DFT results

r2SCAN+rVV10 predicts that N-adsorbed Al(100) (θ = 9.4 N/nm², initially adsorbate-free surface) (1.27 nm^2 surface supercell) (remark: a rebuilt layer, which a real surface needn't reach; from a provisional projection) has an ICOHP prior to modification, averaged over the intact Al–Al back bonds of a lifted surface Al that ends up bound to 3 added N of -2.58 eV and an average ICOHP of the intact back bonds to Al after modification, for a lifted surface Al atom bonded to 3 added N of -0.52 eV.